Calculated properties

As1 Mn1 O8 Y2 [I4̄m2], absolute temperature 300 K; r2SCAN+U; lattice thermal conductivity along the a axis 8.9 W/m·K; b-axis lattice thermal conductivity 8.9 W/m·K; LTC along the c-axis 14 W/m·K
Ba2 O16 Zr7 [R3̄], absolute temperature 300 K; DFT (r2SCAN); lattice thermal conductivity 4.9 W/m·K; isotopically pure lattice thermal conductivity 5.0 W/m·K; phonon thermal conductivity for a grain size of 100 nm 3.4 W/m·K; lattice thermal diffusivity (D_lat) 2.0 mm²/s; CV 2.47 MJ/(m³ K); heat-capacity-weighted phonon–phonon linewidth in per cent of frequency 2.6
Mg5Te4S [P3m1], at 300 K; r2SCAN+rVV10; lattice thermal conductivity along the a axis 6.8 W/m·K; b-axis lattice thermal conductivity 6.8 W/m·K; LTC along the c-axis 3.7 W/m·K
columbite-type nickel niobate, absolute temperature 300 K; r2SCAN+U; lattice thermal conductivity 6.6 W/m·K; isotopically pure lattice thermal conductivity 6.7 W/m·K; phonon thermal conductivity for a grain size of 100 nm 4.5 W/m·K; lattice thermal diffusivity (D_lat) 2.4 mm²/s; CV 2.77 MJ/(m³ K); heat-capacity-weighted phonon–phonon linewidth in per cent of frequency 1.8
Bi1 Lu1 O4 [C2/c], absolute temperature 600 K; DFT (r2SCAN); lattice thermal conductivity along the a axis 2.5 W/m·K; b-axis lattice thermal conductivity 1.7 W/m·K; LTC along the c-axis 2.3 W/m·K
MnGaMoO6 [P42nm], at 600 K; r2SCAN+U; lattice thermal conductivity along the a axis 7.3 W/m·K; b-axis lattice thermal conductivity 7.3 W/m·K; LTC along the c-axis 8.3 W/m·K
trigonal tellurium [P3₁21], absolute temperature 300 K; r2SCAN+rVV10; lattice thermal conductivity along the a axis 1.2 W/m·K; b-axis lattice thermal conductivity 1.2 W/m·K; LTC along the c-axis 2.5 W/m·K [observed: thermal conductivity = 0.0197 W/(cm K) (rhombohedral, in the basal plane, 300 K), thermal conductivity = 3 W/(m K) (300 K, bulk, along chains, approximate)]
Sc2WO6 [P42/mnm], at 600 K; DFT (r2SCAN); lattice thermal conductivity 4.9 W/m·K; isotopically pure lattice thermal conductivity 4.9 W/m·K; phonon thermal conductivity for a grain size of 100 nm 3.8 W/m·K; lattice thermal diffusivity (D_lat) 1.5 mm²/s; CV 3.25 MJ/(m³ K); heat-capacity-weighted phonon–phonon linewidth in per cent of frequency 5.4
B1 Fe1 O4 Pb1 [Pnma], absolute temperature 300 K; r2SCAN+U; lattice thermal conductivity 3.0 W/m·K; isotopically pure lattice thermal conductivity 3.0 W/m·K; phonon thermal conductivity for a grain size of 100 nm 2.2 W/m·K; lattice thermal diffusivity (D_lat) 1.3 mm²/s; CV 2.28 MJ/(m³ K); heat-capacity-weighted phonon–phonon linewidth in per cent of frequency 2.7
Cu3 Rb1 Se2 [P3̄m1], absolute temperature 300 K; r2SCAN+rVV10; lattice thermal conductivity 1.4 W/m·K; isotopically pure lattice thermal conductivity 1.4 W/m·K; phonon thermal conductivity for a grain size of 100 nm 1.3 W/m·K; lattice thermal diffusivity (D_lat) 0.92 mm²/s; CV 1.52 MJ/(m³ K); heat-capacity-weighted phonon–phonon linewidth in per cent of frequency 5.5
Ir1 Ni1 O6 Te1 [P3̄1c], absolute temperature 300 K; r2SCAN+U; lattice thermal conductivity 9.6 W/m·K; isotopically pure lattice thermal conductivity 9.7 W/m·K; phonon thermal conductivity for a grain size of 100 nm 5.8 W/m·K; lattice thermal diffusivity (D_lat) 3.4 mm²/s; CV 2.79 MJ/(m³ K); heat-capacity-weighted phonon–phonon linewidth in per cent of frequency 1.3
ordered BaSe₀.₂S₀.₈ [Immm], absolute temperature 600 K; r2SCAN+rVV10; lattice thermal conductivity along the a axis 2.8 W/m·K; b-axis lattice thermal conductivity 2.7 W/m·K; LTC along the c-axis 2.3 W/m·K
BiCoIrO6 [P42nm], at 300 K; r2SCAN+U; lattice thermal conductivity 11 W/m·K; isotopically pure lattice thermal conductivity 11 W/m·K; phonon thermal conductivity for a grain size of 100 nm 6.1 W/m·K; lattice thermal diffusivity (D_lat) 3.9 mm²/s; CV 2.72 MJ/(m³ K); heat-capacity-weighted phonon–phonon linewidth in per cent of frequency 1.3
Na3GaS3 [P21/c], at 300 K; DFT (r2SCAN); lattice thermal conductivity along the a axis 0.72 W/m·K; b-axis lattice thermal conductivity 0.77 W/m·K; LTC along the c-axis 0.72 W/m·K
Rb4 Sb2 Zn1 [R3̄m], absolute temperature 300 K; r2SCAN+rVV10; lattice thermal conductivity along the a axis 0.84 W/m·K; b-axis lattice thermal conductivity 0.84 W/m·K; LTC along the c-axis 0.66 W/m·K
Bi1 Cr1 O6 Te1 [P3̄1c], absolute temperature 600 K; r2SCAN+U; lattice thermal conductivity 3.3 W/m·K; isotopically pure lattice thermal conductivity 3.3 W/m·K; phonon thermal conductivity for a grain size of 100 nm 2.8 W/m·K; lattice thermal diffusivity (D_lat) 1.1 mm²/s; CV 2.97 MJ/(m³ K); heat-capacity-weighted phonon–phonon linewidth in per cent of frequency 2.5
Ba6 S5 Se1 [C2/m], absolute temperature 300 K; r2SCAN+rVV10; lattice thermal conductivity along the a axis 5.5 W/m·K; b-axis lattice thermal conductivity 5.1 W/m·K; LTC along the c-axis 5.6 W/m·K
ordered Hf₀.₅Ti₀.₅O₂ [P2/c], absolute temperature 300 K; DFT (r2SCAN); lattice thermal conductivity along the a axis 5.3 W/m·K; b-axis lattice thermal conductivity 3.6 W/m·K; LTC along the c-axis 5.9 W/m·K
lithium iron nitride [Ibam], absolute temperature 300 K; DFT (r2SCAN); lattice thermal conductivity along the a axis 11 W/m·K; b-axis lattice thermal conductivity 7.8 W/m·K; LTC along the c-axis 19 W/m·K
heterosite iron phosphate, absolute temperature 300 K; r2SCAN+U; lattice thermal conductivity along the a axis 7.9 W/m·K; b-axis lattice thermal conductivity 8.0 W/m·K; LTC along the c-axis 9.1 W/m·K
CsTe2O6 [R-3m], at 600 K; DFT (r2SCAN); lattice thermal conductivity along the a axis 1.5 W/m·K; b-axis lattice thermal conductivity 1.5 W/m·K; LTC along the c-axis 1.5 W/m·K
ordered Mg₀.₂₅Cd₀.₅Zn₀.₂₅O [Imma], absolute temperature 300 K; DFT (r2SCAN); lattice thermal conductivity 5.0 W/m·K; isotopically pure lattice thermal conductivity 5.1 W/m·K; phonon thermal conductivity for a grain size of 100 nm 3.3 W/m·K; lattice thermal diffusivity (D_lat) 1.6 mm²/s; CV 3.14 MJ/(m³ K); heat-capacity-weighted phonon–phonon linewidth in per cent of frequency 4.9
Cr1 Mg1 Se2 [P4/mmm], absolute temperature 600 K; DFT (r2SCAN) (remark: metallic, and in good metals electrons carry most of the heat; the lattice part leaves out scattering by electrons, so may be too high); lattice thermal conductivity along the a axis 3.4 W/m·K; b-axis lattice thermal conductivity 3.4 W/m·K; LTC along the c-axis 3.0 W/m·K
Ba4Mn3ZrO12 [R-3m], at 600 K; r2SCAN+U; lattice thermal conductivity along the a axis 2.7 W/m·K; b-axis lattice thermal conductivity 2.7 W/m·K; LTC along the c-axis 3.1 W/m·K
Ag1 In1 S4 Zn2 [I4̄2m], absolute temperature 300 K; DFT (r2SCAN); lattice thermal conductivity 3.6 W/m·K; isotopically pure lattice thermal conductivity 3.6 W/m·K; phonon thermal conductivity for a grain size of 100 nm 2.2 W/m·K; lattice thermal diffusivity (D_lat) 2.1 mm²/s; CV 1.73 MJ/(m³ K); heat-capacity-weighted phonon–phonon linewidth in per cent of frequency 1.4
Ba4 O6 Pt1 [R3̄c], absolute temperature 600 K; DFT (r2SCAN); lattice thermal conductivity along the a axis 1.5 W/m·K; b-axis lattice thermal conductivity 1.5 W/m·K; LTC along the c-axis 1.7 W/m·K
4H-ZnS [P63mc], at 300 K; DFT (r2SCAN); lattice thermal conductivity along the a axis 32 W/m·K; b-axis lattice thermal conductivity 32 W/m·K; LTC along the c-axis 30 W/m·K [observed: ZnS (cubic, F-43m): thermal conductivity = 0.27 W/(cm K) (300 K); ZnS (wurtzite, P63mc): thermal conductivity = 27 W/(m K) (in the basal plane)]
Sr2TeI2 [P-3m1], at 300 K; r2SCAN+rVV10; lattice thermal conductivity along the a axis 2.6 W/m·K; b-axis lattice thermal conductivity 2.6 W/m·K; LTC along the c-axis 0.65 W/m·K
dimolybdenum carbide [P3̄1m], absolute temperature 600 K; DFT (r2SCAN) (remark: metallic, and in good metals electrons carry most of the heat; by r2SCAN, their part is 15 W/(m K) at 300 K; the lattice part leaves out scattering by electrons, so may be too high); lattice thermal conductivity along the a axis 9.2 W/m·K; b-axis lattice thermal conductivity 9.2 W/m·K; LTC along the c-axis 7.8 W/m·K
Cd1 Ce1 Na2 O4 [P2/m], absolute temperature 300 K; DFT (r2SCAN); lattice thermal conductivity 3.3 W/m·K; isotopically pure lattice thermal conductivity 3.3 W/m·K; phonon thermal conductivity for a grain size of 100 nm 2.5 W/m·K; lattice thermal diffusivity (D_lat) 1.3 mm²/s; CV 2.62 MJ/(m³ K); heat-capacity-weighted phonon–phonon linewidth in per cent of frequency 5.0
NaLa2OsO6 [P21/c], at 300 K; DFT (r2SCAN); lattice thermal conductivity along the a axis 3.4 W/m·K; b-axis lattice thermal conductivity 2.9 W/m·K; LTC along the c-axis 3.2 W/m·K
Mg31 Ni1 O32 [Pm3̄m], absolute temperature 300 K; r2SCAN+U; lattice thermal conductivity 38 W/m·K; isotopically pure lattice thermal conductivity 40 W/m·K; phonon thermal conductivity for a grain size of 100 nm 17 W/m·K; lattice thermal diffusivity (D_lat) 12 mm²/s; CV 3.29 MJ/(m³ K); heat-capacity-weighted phonon–phonon linewidth in per cent of frequency 0.74